First-principles data

| Compound | Space group | Functional | Theoretical absorption onset relative to the band gap [eV] | Absorption threshold for vertical transitions at α = 10 μm⁻¹ [eV] | α_direct at λ = 589 nm [per μm] | Maximum theoretical PV efficiency for a 0.5-micrometer-thick absorber (direct absorption only) [%] |
|---|---|---|---|---|---|---|
| Tl2ZnSiSe4 | I-42m | r²SCAN+rVV10 shifted to the HSE06 gap | 0.92 | 2.44 | 2.8 | 11.8 |
| LiSr2LaTe4 | P2/m | r²SCAN+rVV10 shifted to the HSE06 gap | 0.96 | 2.82 | 0.073 | 8.2 |
| monoclinic RbTl₂In₃Br₆ | No. 12 | r²SCAN+rVV10 shifted to the HSE06 gap | 0.03 | 3.23 | 0.00 | 11.0 |
| CaBi2S4 | R-3m | r²SCAN shifted to the HSE06 gap + spin-orbit coupling | 0.09 | 2.03 | 13 | 29.9 |
| tetragonal Ba₄ZrAs₄ | No. 137 | r²SCAN+rVV10 shifted to the HSE06 gap | 0.13 | 2.01 | 16 | 28.4 |
| monoclinic BaGe₂Br₆ | No. 12 | r²SCAN+rVV10 shifted to the HSE06 gap | 0.01 | 2.69 | 0.00 | 9.0 |
| K2ReO4 | C2/m | r²SCAN shifted to the HSE06 gap | 0.13 | 2.48 | 0.00 | 9.4 |
| triclinic Br₂F₅ | No. 2 | r²SCAN+rVV10 shifted to the HSE06 gap | 0.02 | 2.52 | 0.00 | 11.2 |
| monoclinic Rb₂UTe₂Se | No. 12 | r²SCAN+rVV10 shifted to the HSE06 gap | 0.03 | 2.02 | 75 | 21.0 |
| orthorhombic LaSeCl | No. 62 | r²SCAN+rVV10 shifted to the HSE06 gap | 0.81 | 3.45 | 0.00 | 6.3 |
| BiAuO2 | P63/mmc | r²SCAN shifted to the HSE06 gap + spin-orbit coupling | 1.22 | 2.86 | 0.00 | 6.4 |
| monoclinic ordered Ba₃Sb₀.₅P₁.₅ | No. 11 | r²SCAN+rVV10 shifted to the HSE06 gap | 0.05 | 2.12 | 9.9 | 29.6 |
| triclinic CuV₃O₈ | No. 2 | r²SCAN shifted to the HSE06 gap | 0.18 | 2.66 | 0.00 | 8.7 |
| rhombohedral W₂(PO₄)₃ | No. 148 | r²SCAN+U shifted to the HSE06 gap | 0.00 | 1.49 | 3.5 | 22.2 |
| orthorhombic CsIn₂Sn₂Cl₇ | No. 44 | r²SCAN+rVV10 shifted to the HSE06 gap | 0.02 | 2.69 | 0.00 | 16.9 |
| orthorhombic CsK₂TeCl | No. 63 | r²SCAN+rVV10 shifted to the HSE06 gap | 0.27 | 4.07 | 0.00 | 5.9 |